| Formula | Space group | System | Functional | Zero phonon line (hole capture at charge -1) [eV] | Relaxation energy (hole capture at charge -1) [eV] | Mean phonon energy (hole capture at charge -1) [meV] | Lower bound on the Huang Rhys factor (hole capture at charge -1) | Classical barrier to nonradiative capture (hole capture at charge -1) [eV] | Emission peak if radiative (hole capture at charge -1) [eV] |
|---|---|---|---|---|---|---|---|---|---|
| Sr$_{2}$CrN$_{3}$ (strontium chromium nitride) | P$\bar{1}$ | substitutional P impurity at the N site (P$_{N}$), Wyckoff 2i, at 0.13 0.35 0.74 in direct coordinates | r2SCAN with HSE06 band edges | 1.49 | 0.33 | 63 | 5.2 | 1.04 | 1.17 |